{"formula": "Cl_S-doped cubic ZnS (F-43m) at 6.25% S-site occupancy (1.6×10^21 cm^-3)", "case": "periodic array of neutral dopants, at the undoped r2SCAN lattice, no spin-orbit coupling", "xc": "HSE06 on r²SCAN geometries", "remark": "this method missed its lab check", "calculated change in Eg with doping (host-like valence edge to host-like conduction edge) [eV]": -0.160}
{"formula": "Ge (Fd-3m) substitutionally doped with 1.4×10²¹ cm⁻³ Mg (3.12 at.%)", "case": "periodic array of neutral dopants, at the undoped r2SCAN lattice, no spin-orbit coupling, conduction band edge taken at L", "xc": "TASK on r²SCAN geometries", "remark": "the same calculation in HSE06 missed its lab check; the band edge that is followed isn't the host's outermost in this method", "calculated change in Eg with doping (host-like valence edge to host-like conduction edge) [eV]": -0.198}
{"formula": "crystalline GaAs (F-43m) containing 6.25 Hf_Ga impurities per hundred Ga sites (1.4×10²¹ cm⁻³)", "case": "periodic array of neutral dopants, at the undoped r2SCAN lattice, no spin-orbit coupling", "xc": "LAK on r²SCAN geometries", "remark": "not checked against measurements", "calculated change in Eg with doping (host-like valence edge to host-like conduction edge) [eV]": 0.319}
{"formula": "GaN (P63mc) with Hf on 1.39% of the Ga sites (6.1×10²⁰ cm⁻³)", "case": "periodic array of neutral dopants, at the undoped r2SCAN lattice, no spin-orbit coupling", "xc": "LAK on r²SCAN geometries", "remark": "the same calculation in HSE06 missed its lab check", "calculated change in Eg with doping (host-like valence edge to host-like conduction edge) [eV]": 0.033}
{"formula": "anatase TiO2 (I41/amd) with Sn on 6.25% of the Ti sites (1.8×10²¹ cm⁻³)", "case": "periodic array of neutral dopants, at the undoped r2SCAN lattice, no spin-orbit coupling", "xc": "HSE06 on r²SCAN geometries", "remark": "this method missed its lab check", "calculated change in Eg with doping (host-like valence edge to host-like conduction edge) [eV]": 0.095}
{"formula": "InAs (F-43m) at a substitutional Hf doping level of 5.6×10²⁰ cm⁻³ (In-site dopant fraction x = 3.12%)", "case": "periodic array of neutral dopants, at the undoped r2SCAN+rVV10 lattice, no spin-orbit coupling", "xc": "TASK on r²SCAN geometries", "remark": "the same calculation in HSE06 missed its lab check; dopant states pin the Fermi level, so the carrier count is an estimate", "calculated change in Eg with doping (host-like valence edge to host-like conduction edge) [eV]": 0.180}
{"formula": "S_N-doped cubic BN (F-43m) at 3.12% N-site occupancy (2.7×10^21 cm^-3)", "case": "periodic array of neutral dopants, at the undoped r2SCAN lattice, no spin-orbit coupling", "xc": "LAK on r²SCAN geometries", "remark": "the same calculation in HSE06 missed its lab check", "calculated change in Eg with doping (host-like valence edge to host-like conduction edge) [eV]": -0.303}
{"formula": "R3m phase of InGaZnO4 with tungsten impurities occupying 4% of the gallium lattice sites (4.9×10²⁰ per cm³)", "case": "crystal with Ga and Zn in separate layers, periodic array of neutral dopants, at the undoped r2SCAN lattice, site symmetry 3m, no spin-orbit coupling", "xc": "TASK on r²SCAN geometries", "remark": "the same calculation in HSE06 missed its lab check; another form is close in energy, and other methods may prefer it", "calculated change in Eg with doping (host-like valence edge to host-like conduction edge) [eV]": 0.006}
{"formula": "GaAlAs2 (P-4m2) with C on 3.12% of the Al sites (3.4×10²⁰ cm⁻³)", "case": "ordered alloy, periodic array of neutral dopants, at the undoped r2SCAN lattice, no spin-orbit coupling", "xc": "TASK on r²SCAN geometries", "remark": "not checked against measurements", "calculated change in Eg with doping (host-like valence edge to host-like conduction edge) [eV]": -0.054}
{"formula": "rutile GeO2 (P42/mnm) with a 4.17% W fraction on the Ge sublattice (1.5×10²¹ cm⁻³)", "case": "periodic array of neutral dopants, at the undoped r2SCAN lattice, site symmetry mmm, no spin-orbit coupling", "xc": "LAK on r²SCAN geometries", "remark": "the same calculation in HSE06 missed its lab check; another form is close in energy, and other methods may prefer it; other states lie between the host-like edges", "calculated change in Eg with doping (host-like valence edge to host-like conduction edge) [eV]": 0.202}
{"formula": "Si3Ge (P-4m2) with Pb on 4.17% of the Si sites (1.5×10²¹ cm⁻³)", "case": "ordered alloy, periodic array of neutral dopants, site beside 2 Si and 2 Ge, at the undoped r2SCAN lattice, site symmetry mm2, no spin-orbit coupling", "xc": "DFT (r2SCAN)", "remark": "the same calculation in HSE06 missed its lab check; another form is close in energy, and other methods may prefer it", "calculated change in Eg with doping (host-like valence edge to host-like conduction edge) [eV]": -0.086}
{"formula": "InP (F-43m) at a substitutional Cl doping level of 6.1×10²⁰ cm⁻³ (P-site dopant fraction x = 3.12%)", "case": "periodic array of neutral dopants, at the undoped r2SCAN+rVV10 lattice, site symmetry m, no spin-orbit coupling", "xc": "TASK on r²SCAN geometries", "remark": "not checked against measurements; the host is distorted throughout the cell; other states lie between the host-like edges", "calculated change in Eg with doping (host-like valence edge to host-like conduction edge) [eV]": 0.067}
{"formula": "GaAlAs2 (P-4m2) with a substitutional Be concentration of 6.8×10²⁰/cm³ (6.25% of Al lattice sites)", "case": "ordered alloy, periodic array of neutral dopants, at the undoped r2SCAN lattice, no spin-orbit coupling", "xc": "HSE06 on r²SCAN geometries", "remark": "this method missed its lab check", "calculated change in Eg with doping (host-like valence edge to host-like conduction edge) [eV]": -0.064}
{"formula": "GaAs (F-43m) at a substitutional Ca doping level of 3.4×10²⁰ cm⁻³ (Ga-site dopant fraction x = 1.56%)", "case": "periodic array of neutral dopants, at the undoped r2SCAN lattice, no spin-orbit coupling", "xc": "DFT (r2SCAN)", "remark": "the same calculation in HSE06 missed its lab check", "calculated change in Eg with doping (host-like valence edge to host-like conduction edge) [eV]": -0.014}
{"formula": "InAlP2 (P-4m2) with Si on 1.56% of the P sites (3.4×10²⁰ cm⁻³)", "case": "ordered alloy, periodic array of neutral dopants, at the undoped r2SCAN lattice, no spin-orbit coupling", "xc": "DFT (r2SCAN)", "remark": "not checked against measurements; other states lie between the host-like edges", "calculated change in Eg with doping (host-like valence edge to host-like conduction edge) [eV]": -0.027}
{"formula": "2H-WSe2 (P63/mmc) with S on 2.08% of the Se sites (6.7×10²⁰ cm⁻³)", "case": "bulk layered crystal, periodic array of neutral dopants, at the undoped r2SCAN+rVV10 lattice, no spin-orbit coupling", "xc": "TASK on r²SCAN+rVV10 geometries", "remark": "the same calculation in HSE06 missed its lab check", "calculated change in Eg with doping (host-like valence edge to host-like conduction edge) [eV]": 0.001}
{"formula": "orthorhombic Pmc2₁ MgZnO2 with Sb at 1.3×10²¹ cm⁻³ on 6.25% of Zn sites", "case": "ordered alloy, periodic array of neutral dopants, at the undoped r2SCAN lattice, site symmetry m, no spin-orbit coupling", "xc": "HSE06 on r²SCAN geometries", "remark": "this method missed its lab check; another form is close in energy, and other methods may prefer it", "calculated change in Eg with doping (host-like valence edge to host-like conduction edge) [eV]": 0.225}
{"formula": "2H-MoSe2 (P63/mmc) with Tc on 4.17% of the Mo sites (6.7×10²⁰ cm⁻³)", "case": "bulk layered crystal, periodic array of neutral dopants, at the undoped r2SCAN+rVV10 lattice, site symmetry mm2, no spin-orbit coupling", "xc": "r²SCAN on r²SCAN+rVV10 geometries", "remark": "not checked against measurements; another form is close in energy, and other methods may prefer it; other states lie between the host-like edges", "calculated change in Eg with doping (host-like valence edge to host-like conduction edge) [eV]": -0.006}